Calculated properties

formula	symmetry	method	total magnetic moment per atom [μ_B/atom]
Rb2Ti2O5	Pbam, orthorhombic	DFT-r2SCAN	0.0